At the DFT-HSE06 level, BaPu(PO4)2 (C2/m) shows a calculated band gap of 3.06 eV.
According to DFT-HSE06, Ca4PuSe5 (I4/mmm) has a calculated band gap of 0.00 eV.
According to DFT-HSE06, HgCdTeSe (R3m) has a calculated band gap of 0.40 eV.
According to DFT-HSE06, Ba3La3YSe8 (R-3m) has a calculated band gap of 0.00 eV.